Calculated properties

NiTi$_2$S$_4$ (Pm, #6); r²SCAN; highest magnetic moment on any atom: 1.21 μB; volume magnetization μ$_{0M}$: 0.00 T; magnitude of the spin polarization at the Fermi level: 0.0 %; energy of the lowest non-ferromagnetic order relative to the ferromagnetic state: -4.1 meV per magnetic atom
ordered In$_{0.75}$Ga$_{0.25}$Br (Pmma, #51); r²SCAN+rVV10; volume: 30.8 Å3/atom
CeFe4B4 (P42/n); r²SCAN; highest magnetic moment on any atom: 1.50 μB; volume magnetization μ$_{0M}$: 0.00 T; magnitude of the spin polarization at the Fermi level: 0.0 %; energy of the lowest non-ferromagnetic order relative to the ferromagnetic state: -30 meV per magnetic atom
AgBiSeCl2 (Cmcm); r²SCAN with spin-orbit coupling; r²SCAN spin-splitting energy ΔE at the VBM: 0.000 meV; valence-band-edge Rashba constant calculated with r²SCAN: 0.00 eV Å; r2SCAN spin splitting at the conduction band minimum: 0.000 meV; Rashba coupling strength α$_R$ at the bottom of the conduction band in r2SCAN: 0.00 eV Å; valley splitting Δ$_v$ of the valence band edge at the r²SCAN level: 0.000 meV
cubic perovskite SrFeO3 (Pm-3m); r²SCAN+U; D$_{calc}$: 5.57 g/cm³; decomposition energy (negative if stable): -23 meV per atom; total density of states (TDOS) at E$_F$: 0.11 per eV per atom; vs observed: density = 5.488 g/cm³ (perovskite, from unit-cell volume)
Li$_3$Ti$_5$Al$_8$ (P4/mmm, #123); r²SCAN; volume: 16.1 Å3/atom
Na$_5$Te$_3$ (Fmmm, #69); r²SCAN+rVV10; D$_{calc}$: 3.14 g/cm³; decomposition energy (negative if stable): 83 meV per atom; atomisation energy per atom: 2.60 eV/atom
MgReB (Fddd, #70); r²SCAN; D$_{calc}$: 9.02 g/cm³; decomposition energy (negative if stable): 287 meV per atom; atomisation energy per atom: 5.10 eV/atom; total density of states (TDOS) at E$_F$: 0.53 per eV per atom
ordered TaI$_{3.5}$Br$_{0.5}$ (Cm, #8); r²SCAN+rVV10; theoretical E$_g$ (direct): 0.65 eV
Na2Co(SeO4)2·2H2O (P-1); a test of r²SCAN+U's magnetic order (no splitting calculated); mean AM spin splitting at the HSE06 level: 0.000 eV
AgAlS2 (P3m1); r²SCAN; E$_f$: -0.84 eV/atom
LaAcN3 (I213); r²SCAN; magnetic moment: 0.00 μ_B/atom
Na8P2Se (Immm); r²SCAN; theoretical E$_g$ (direct): 1.04 eV
Mg$_4$P$_2$Te (I$\bar{4}$m2, #119); HSE06; volume: 25.1 Å3/atom
As2Se2S (Cmc21); r²SCAN; clamped-ion permittivity ε$_∞$ computed with the r2SCAN functional: 9.36
GdCuSi (P$\bar{6}$m2, #187); r²SCAN; magnetic moment: 2.47 μ_B/atom; vs observed: GdCuSi (AlB2 type, P6/mmm): saturation moment per atom = 2.3 μB
SrVF$_6$ (Fm$\bar{3}$m, #225); r²SCAN+U; D$_{calc}$: 2.72 g/cm³; decomposition energy (negative if stable): 31 meV per atom
Mg$_2$SF$_2$ (P$\bar{3}$m1, #164); PBE; D$_{calc}$: 2.91 g/cm³; decomposition energy (negative if stable): 140 meV per atom; atomisation energy per atom: 4.22 eV/atom
CsCu$_3$OTe (P3m1, #156); HSE06; theoretical E$_g$ (direct): 1.83 eV
ZrNbF$_6$ (Fm$\bar{3}$m, #225); the learned potential PET-MAD, at its own relaxed structure and not DFT's; MLIP equilibrium volume V$_0$: 18.06 Å3/atom; MLIP formation energy of the MLIP-relaxed structure: -3.208 eV/atom; energy above hull after MLIP-only relaxation: 385 meV per atom
NaPd2H2 (R-3m); r²SCAN; E$_f$: -0.16 eV/atom
NaLiBaZnAs$_2$ (C2/m, #12), spin polarisation off; PBE; D$_{calc}$: 4.13 g/cm³; atomisation energy per atom: 2.63 eV/atom
AcSn$_2$IBr$_6$ (P2$_1$/m, #11); HSE06; theoretical energy band gap: 3.12 eV
HfIBr (Pnma, #62); HSE06; theoretical E$_g$ (direct): 1.14 eV